{"formula": "Cs3RuF6", "sg": "C2/m, #12", "xc": "DFT (r2SCAN)", "electron DOS mass m_de [mₑ]": 19, "300 K effective density of conduction-band states N_C [per cm³]": 2.1e+21, "E(next same-spin CB) − E(lowest CB) [eV]": 1.80, "energy distance to the bottom of the conduction band of opposite spin [eV]": 1.53, "density of states effective mass of holes [mₑ]": 19, "hole effective density of states (Nv) at 300 K [per cm³]": 2e+21}
{"formula": "CuInHfS4", "sg": "Imma, #74", "xc": "DFT (r2SCAN)", "electron DOS mass m_de [mₑ]": 0.37, "300 K effective density of conduction-band states N_C [per cm³]": 5.7e+18, "energy of the next conduction band above the lowest one [eV]": 0.54, "hole effective mass m_p* [mₑ]": 0.92, "density of states effective mass of holes [mₑ]": 1.2, "hole effective density of states (Nv) at 300 K [per cm³]": 3.5e+19}
{"formula": "Y4N2Te3", "sg": "Pnna, #52", "xc": "r2SCAN+rVV10", "electron DOS mass m_de [mₑ]": 2.9, "300 K effective density of conduction-band states N_C [per cm³]": 1.3e+20, "energy of the next conduction band above the lowest one [eV]": 0.00, "hole effective mass m_p* [mₑ]": 0.46, "density of states effective mass of holes [mₑ]": 0.81, "hole effective density of states (Nv) at 300 K [per cm³]": 1.8e+19}
{"formula": "Ca2MnTa2O8", "sg": "C2/c, #15", "xc": "r2SCAN+U", "electron DOS mass m_de [mₑ]": 8.0, "300 K effective density of conduction-band states N_C [per cm³]": 5.6e+20, "E(next same-spin CB) − E(lowest CB) [eV]": 0.00, "hole effective mass m_p* [mₑ]": 11, "density of states effective mass of holes [mₑ]": 12, "hole effective density of states (Nv) at 300 K [per cm³]": 1e+21}
{"formula": "C13H8O3S", "sg": "C2/c, #15", "xc": "r2SCAN+rVV10", "electron DOS mass m_de [mₑ]": 5.8, "300 K effective density of conduction-band states N_C [per cm³]": 3.5e+20, "energy of the next conduction band above the lowest one [eV]": 0.00, "hole effective mass m_p* [mₑ]": 8.5, "density of states effective mass of holes [mₑ]": 12, "hole effective density of states (Nv) at 300 K [per cm³]": 1e+21}
{"formula": "Cs3PrAc2Te6", "sg": "C2/m, #12", "xc": "r2SCAN+rVV10", "electron DOS mass m_de [mₑ]": 1.2, "300 K effective density of conduction-band states N_C [per cm³]": 3.3e+19, "energy of the next conduction band above the lowest one [eV]": 0.26, "hole effective mass m_p* [mₑ]": 0.83, "density of states effective mass of holes [mₑ]": 1.4, "hole effective density of states (Nv) at 300 K [per cm³]": 4.4e+19}
{"formula": "fischesserite Ag3AuSe2", "xc": "DFT (r2SCAN)", "electron DOS mass m_de [mₑ]": 0.19, "300 K effective density of conduction-band states N_C [per cm³]": 2e+18, "energy of the next conduction band above the lowest one [eV]": 0.41, "hole effective mass m_p* [mₑ]": 0.97, "density of states effective mass of holes [mₑ]": 2.8, "hole effective density of states (Nv) at 300 K [per cm³]": 1.2e+20}
{"formula": "C8H11N3O6S", "sg": "P-1", "xc": "r2SCAN+rVV10", "electron DOS mass m_de [mₑ]": 6.2, "300 K effective density of conduction-band states N_C [per cm³]": 3.8e+20, "energy of the next conduction band above the lowest one [eV]": 0.25, "hole effective mass m_p* [mₑ]": 32, "density of states effective mass of holes [mₑ]": 15, "hole effective density of states (Nv) at 300 K [per cm³]": 1.4e+21}
{"formula": "AgMg(SeO3)2", "sg": "C2/m", "xc": "DFT (r2SCAN)", "electron DOS mass m_de [mₑ]": 8.2, "300 K effective density of conduction-band states N_C [per cm³]": 5.9e+20, "E(next same-spin CB) − E(lowest CB) [eV]": 3.16, "hole effective mass m_p* [mₑ]": 7.7, "density of states effective mass of holes [mₑ]": 14, "hole effective density of states (Nv) at 300 K [per cm³]": 1.2e+21}
{"formula": "(ClO2)NbF6", "sg": "Pmmn, #59", "xc": "r2SCAN+rVV10", "electron DOS mass m_de [mₑ]": 17, "300 K effective density of conduction-band states N_C [per cm³]": 1.8e+21, "energy of the next conduction band above the lowest one [eV]": 0.00, "hole effective mass m_p* [mₑ]": 3.7, "density of states effective mass of holes [mₑ]": 8.2, "hole effective density of states (Nv) at 300 K [per cm³]": 5.9e+20}
{"formula": "Cs3KOs2O8", "sg": "P-3m1", "xc": "DFT (r2SCAN)", "electron DOS mass m_de [mₑ]": 5.3, "300 K effective density of conduction-band states N_C [per cm³]": 3e+20, "E(next same-spin CB) − E(lowest CB) [eV]": 0.01, "hole effective mass m_p* [mₑ]": 21, "density of states effective mass of holes [mₑ]": 17, "hole effective density of states (Nv) at 300 K [per cm³]": 1.7e+21}
{"formula": "Sr3MoO6", "sg": "P21/c, #14", "xc": "DFT (r2SCAN)", "electron DOS mass m_de [mₑ]": 1.4, "300 K effective density of conduction-band states N_C [per cm³]": 4e+19, "energy of the next conduction band above the lowest one [eV]": 0.00, "hole effective mass m_p* [mₑ]": 5.2, "density of states effective mass of holes [mₑ]": 12, "hole effective density of states (Nv) at 300 K [per cm³]": 1e+21}